Calculated properties

Task: estimate the r2SCAN ΔSCF on r2SCAN+rVV10 geometries result for a Mo atom (in ClMoO2; bonded to 2 O and Cl, and to O of the surface) of reacted MoO2Cl2 (split into ClMoO2 (on O and Ti) and Cl (on Ti)) on clean rutile TiO2(110) (coverage 0.87 per nm²) (remark: not checked against measurements; other products may be lower; less sure for a transition metal in a compound).
Answer: initial-state part of the Mo 3d5/2 shift (relative to Mo bonded to 2 O and 2 Cl in gaseous MoO2Cl2) 0.48 eV